Computed values

Crystal; Space group; Case; Method; Remark; Substitution energy E_sub [eV]
Li6S2Se; C2/m; O substituting for S, 1 in 8; LDA; doubtful: it includes the strain energy of another functional's geometry; -0.69